{"compound": "Al(C₂H₅)₂F* on Al/Ir-terminated IrAl(110)", "method": "rev-vdW-DF2", "shortest Al–Ir bond length between adsorbate and surface [angstrom]": 2.46, "shortest aluminum-aluminum bond from adsorbate to surface [angstrom]": 2.74, "shortest C–Ir bond length between adsorbate and surface [angstrom]": 2.24, "shortest F–Al bond length between adsorbate and surface [angstrom]": 1.91, "maximum Al-C bond length within the adsorbate [angstrom]": 2.46, "r(C–C) within the adsorbate [angstrom]": 1.53}
{"compound": "AlF₂ adsorbed on the Ir (111) facet", "method": "rev-vdW-DF2", "shortest Al–Ir bond length between adsorbate and surface [angstrom]": 2.54, "maximum Al-F bond length within the adsorbate [angstrom]": 1.72}